DFT (r2SCAN) run on orthorhombic Sr4CoN3 (Cmmm) finished: cell volume per atom = 21.6 A^3/atom
r2SCAN+rVV10 run on tetragonal Cs2SbH (P4/nmm) finished: net magnetization = 0.00 μB/atom
DFT (r2SCAN) run on orthorhombic Ta4MnFe2Co3Si2 (Amm2) (remark: the magnetic order is undecided) finished: net magnetization = 0.00 μB/atom
DFT (r2SCAN) run on trigonal PtRh3Te8 (P-3m1) finished: weight gain in the first step of sulfur uptake = 3.5 %
DFT (r2SCAN) run on RuCu3Si3 (R3) finished: formation energy per atom = -0.10 eV/atom
DFT (r2SCAN) run on orthorhombic Y7Ge (Pnma) finished: formation energy per atom = -0.25 eV/atom
DFT (r2SCAN) run on cubic Cr3Be3C (Fd-3m) finished: max. atomic moment = 1.64 μ_B, μ_0M_s = 0.00 T, absolute spin polarisation at the Fermi level = 0.00 %, energy of the lowest non-ferromagnetic order relative to the ferromagnetic state = -64 meV per magnetic atom
DFT (r2SCAN) run on monoclinic In3B4 (C2/m) finished: formation energy per atom = 0.05 eV/atom
DFT (r2SCAN) run on monoclinic Mo2SiO6 (P21) finished: density = 5.07 g cm⁻³, formation energy ΔEcp relative to the most competing phases = 55 meV atom⁻¹, E_coh per atom = 6.02 eV/atom, total DOS at the Fermi energy = 0.09 per eV per atom
DFT (r2SCAN) run on triclinic Y2Fe2GaGe2Si (P1) finished: max. atomic moment = 2.66 μ_B, μ_0M_s = 0.42 T, absolute spin polarisation at the Fermi level = 13 %, energy of the lowest non-ferromagnetic order relative to the ferromagnetic state = 8 meV per magnetic atom
r2SCAN+rVV10 run on orthorhombic LaAlSiS5 (Pna21) finished: density = 3.44 g cm⁻³, formation energy ΔEcp relative to the most competing phases = 32 meV atom⁻¹, E_coh per atom = 5.00 eV/atom
r2SCAN+U run on orthorhombic vanadium ferrite (Imma) finished: cell volume per atom = 10.9 A^3/atom
DFT (r2SCAN) run on monoclinic LaYIrO5 (P21) (remark: the magnetic order is undecided) finished: max. atomic moment = 0.52 μ_B, μ_0M_s = 0.12 T, absolute spin polarisation at the Fermi level = 100 %, energy of the lowest non-ferromagnetic order relative to the ferromagnetic state = 3 meV per magnetic atom
r2SCANh run on Ruddlesden–Popper Sr3Ti2O7 (I4/mmm) finished: calculated Eg = 3.21 eV [measured: band gap 3.2 eV (layered perovskite)]
DFT (r2SCAN) run on Ba3SbI3 (Pm-3m), (100) surface finished: surface formation energy = 0.22 J m⁻²
r2SCAN+rVV10 run on orthorhombic ScSn2Bi3 (Pbam) finished: net magnetization = 0.00 μB/atom
r2SCAN+rVV10 run on hexagonal yttrium oxytelluride (P63/mmc) finished: cell volume per atom = 18.8 A^3/atom
DFT (r2SCAN) run on tetragonal V3MnO (P4/mmm) finished: density = 5.83 g cm⁻³, formation energy ΔEcp relative to the most competing phases = 203 meV atom⁻¹, E_coh per atom = 4.82 eV/atom, total DOS at the Fermi energy = 0.69 per eV per atom
DFT (r2SCAN) run on tetragonal CuAuGa2Al2 (P4mm) finished: density = 7.39 g cm⁻³, formation energy ΔEcp relative to the most competing phases = 27 meV atom⁻¹, E_coh per atom = 3.62 eV/atom, total DOS at the Fermi energy = 0.26 per eV per atom
r2SCAN+rVV10 run on monoclinic Sn2NbTe6 (Pc) finished: formation energy per atom = -0.31 eV/atom
DFT (r2SCAN) run on triclinic Al2V2O7 (P-1), (011) surface plane finished: surface formation energy = 1.01 J m⁻²
DFT (r2SCAN) run on orthorhombic CsIrZnH6 (Pnma), no spin finished: formation energy per atom = -0.23 eV/atom
r2SCAN+rVV10 run on orthorhombic AlNb2Ir2Te7 (Pmn21), no spin finished: cell volume per atom = 26.1 A^3/atom
hybrid DFT (HSE06) run on cubic KCuNiF6 (F-43m) finished: net magnetization = 0.00 μB/atom
DFT (r2SCAN) run on orthorhombic MnAlO3 (Pnma) finished: bulk modulus B0 = 214 GPa
DFT (r2SCAN) run on rhombohedral MgCoMnAlO6 (R-3) finished: formation energy per atom = -2.34 eV/atom
r2SCAN+rVV10 run on monoclinic PdCr2Se4 (C2/m) finished: cell volume per atom = 19.3 A^3/atom
DFT (r2SCAN) run on monoclinic Zr4V3CrAs4 (Pm), (101) surface plane finished: surface formation energy = 1.83 J m⁻²
DFT (r2SCAN) run on tetragonal Mn2FeOs (P4/mmm) finished: max. atomic moment = 3.52 μ_B, μ_0M_s = 0.67 T, absolute spin polarisation at the Fermi level = 27 %, energy of the lowest non-ferromagnetic order relative to the ferromagnetic state = -153 meV per magnetic atom
r2SCAN+rVV10 run on hexagonal CrRuTe3 (P-6m2) (remark: the magnetic order is undecided) finished: net magnetization = 0.62 μB/atom
hybrid DFT (HSE06) run on rhombohedral aluminum phosphate (R3m) finished: calculated Eg = 7.00 eV [measured: AlPO4 (phase not stated): optical gap 8.1 eV]
optB86b-vdW run on orthorhombic Be2PdBr6 (Pmna) finished: density = 4.27 g cm⁻³, formation energy ΔEcp relative to the most competing phases = 35 meV atom⁻¹